First-principles data

r2SCAN+U run on Li2TiVO4 (space group P2/m, #10) finished: calculated Eg = 0.35 eV
r2SCAN+rVV10 with independent particles and HSE06's gap run on EuSO4 (space group I41/a, #88), gap: HSE06, wavelength: 589, thickness: 500 finished: ε∞ (IPA) = 3.05
r2SCAN+rVV10 run on Fr2CdSnPo4 (space group C2) finished: mean atomic volume = 45.0 Å^3/atom
r2SCAN+rVV10 run on RhO(OH) (space group Pmn21) finished: calculated Eg = 1.35 eV
r2SCAN run on MnCoSn (space group P63/mmc, #194) finished: ρ_calc = 8.56 g/cm^3, cohesive energy (E_coh) = 3.74 eV atom⁻¹, Fermi-level density of states = 0.36 per eV per atom; vs observed: density 9.17 g/cm³ (Ni2In type, 295 K, X-ray density, X-ray powder diffraction)
r2SCANh run on NaLa3SnS7 (space group P63, #173) finished: magnetic moment per atom = 0.00 μ_B/atom
r2SCAN run on Zr2FeB3 (space group P63/mmc) finished: mean atomic volume = 13.0 Å^3/atom
r2SCAN run on HfOsSi (space group P-62m, #189) finished: ρ_calc = 14.08 g/cm^3, cohesive energy (E_coh) = 7.27 eV atom⁻¹, Fermi-level density of states = 0.40 per eV per atom
r2SCAN run on LaPdIn2 (space group Cmcm) finished: magnetic moment per atom = 0.00 μ_B/atom
r2SCAN+U run on Cs2Ba2V3F12 (space group P-3m1, #164) finished: formation enthalpy = -3.35 eV atom⁻¹
r2SCAN run on LiMgMn3N3 (space group P21/m, #11) finished: largest atomic magnetic moment = 3.38 μB, magnetisation μ0M = 0.00 T, abs((N_↑ − N_↓)/(N_↑ + N_↓)) at EF = 0.0 %
r2SCAN run on TiNbN2 (space group R3m, #160) finished: magnetic moment per atom = 0.00 μ_B/atom
r2SCAN run on Mg4CdPbBi2 (space group R3m, #160) finished: formation enthalpy = -0.19 eV atom⁻¹
r2SCAN+U+rVV10 run on NbVCl6 (space group R3, #146) finished: magnetic moment per atom = 0.00 μ_B/atom
r2SCAN run on UCr2Si2C (space group P4/mmm) finished: formation enthalpy = -0.36 eV atom⁻¹
r2SCAN run on Th(AsO4)Cl (space group C2/c, #15) finished: ρ_calc = 4.47 g/cm^3, ΔE vs. competing phases = 79 meV/atom, cohesive energy (E_coh) = 5.53 eV atom⁻¹